Simulation summary

Crystal, System, Theory, Remark, Result
"atomic S adsorbed on TiN(111), with a full layer of NH in the places of the next N", coverage of 1.08 nm⁻², vdW-DF2, an idealized termination; a bond of the surface opens, shortest S(adsorbate)-Ti(surface) bond length 2.15 angstrom
BuSH adsorbed on bare C54-TiSi2(001), "coverage 0.64 × 10¹⁴ cm⁻², molecular state", r2SCAN+rVV10, "the thin slab distorts; the surface is metastable, as it has a lower form", shortest S(adsorbate)-Ti(surface) bond length 2.57 angstrom; maximum adsorption-induced S–C bond length change 0.019 angstrom; maximum adsorption-induced C–H bond length change 0.014 angstrom
ethanethiol on the clean Ti(0001) surface, "coverage 0.84 × 10¹⁴ cm⁻², molecular state", vdW-DF2, "at best metastable, as a reacted form is lower in r2SCAN+rVV10", shortest S(adsorbate)-Ti(surface) bond length 2.55 angstrom